Q: What does r²SCAN give for alpha-bismuth tantalate?
A: The number of electrons in occupied 2p states per O atom is 4.9 and the mean energy of the filled oxygen 2p states measured from the valence band edge is -2.44 eV.